Computed values

| Crystal | Space group | System | Method | Result |
|---|---|---|---|---|
| Sc₃MoO₆ | No. 206 | temperature: 300 | DFT-r2SCAN | share of the heat-carrying phonons' scattering that is by four-phonon collisions at 300 K by the Boltzmann equation in r2SCAN 2.4 %; free path beyond which half of the heat is carried at 300 K by the Boltzmann equation in r2SCAN 87.5 nm |
| hexagonal YGaO₃ | No. 185 | - | perturbation theory (r²SCAN) | electronic permittivity, as AMSET was given it 3.9 |